BiSrO2Br [Cmcm], Tm substitutional on Bi, in the growth that favours it most | r2SCAN with HSE06 band edges | energy of formation for net charge +2 with the electron chemical potential at the VBM: 1.04 eV | energy of formation for net charge +1 with the electron chemical potential at the VBM: 0.46 eV | energy of formation for net charge 0 with the electron chemical potential at the VBM: 0.94 eV